Formula  Symmetry  System  Method  Remark  Result  lab value
EuSi2F  R-3m, No. 166  -  r2SCAN  -  mean atomic volume 19.6 Å³/atom  -
BaSiH2  Pnma  -  r²SCAN+rVV10  -  magnetic moment per atom 0.00 μB per atom  -
CuZnS2  P3m1  -  r2SCAN  -  ρ 4.38 g/cm³; decomposition energy (negative if stable) 17 meV per atom; crystal binding energy relative to isolated atoms 3.44 eV atom⁻¹; N(EF) 0.31 per eV per atom  -
scandium thiophosphate  P-1, No. 2  -  HSE06  -  calculated energy gap 2.73 eV  -
Ni7B3 (nickel boride)  P63mc, No. 186  -  r2SCAN  -  ρ 8.24 g/cm³; decomposition energy (negative if stable) 16 meV per atom; crystal binding energy relative to isolated atoms 5.34 eV atom⁻¹; N(EF) 0.50 per eV per atom  -
CeIrSb (cerium iridium antimonide)  Pnma, No. 62  -  PBEsol  -  ΔHf -0.85 eV atom⁻¹  -
BAs–BP alloy (10% BP) doped with Be to 10^18.75 cm⁻³, grown at 900 °C, anion share 0.25 and a hydrogen partial pressure of 10^−3 bar, with a post-growth anneal at 575 °C  -  -  HSE (25% exact exchange, 33% in cubic BN) defect energies in mass action  in holes, at the solubility limit  log10 of the doping limit in cm⁻³ 19.00  -
tantalum oxide trifluoride  Immm, No. 71  -  r2SCAN  -  ΔHf -3.31 eV atom⁻¹  -
InGa(BO3)2  R-3  -  r²SCAN+rVV10  -  ρ 5.33 g/cm³; decomposition energy (negative if stable) -3 meV per atom; crystal binding energy relative to isolated atoms 5.91 eV atom⁻¹  -
B2 BePd  Pm-3m, No. 221  (210) slab  PBE  -  workfunction 4.60 eV  -
Ba-Pd-Bi compound Ba2PdBi  Fm-3m, No. 225  (110) slab  r²SCAN+rVV10  -  surface energy σ 0.41 J/m^2  -
DyThAsS2  Pnma  (100) surface  r2SCAN  -  surface energy σ 1.28 J/m^2  -
Zn6S5  I-4m2  neutral Zn vacancy, Zn-rich  r2SCAN  -  formation energy 1.32 eV  -
Pt3Te2 (platinum telluride)  R32, No. 155  (11-20) slab  r2SCAN  -  surface energy σ 0.78 J/m^2  -
rock-salt lanthanum mononitride  -  -  r2SCAN  -  ΔHf -1.52 eV atom⁻¹  formation enthalpy = -71.5 kcal/mol (298 K)
Nb2O3Br4  C2  -  HSE06  -  calculated energy gap 2.87 eV  -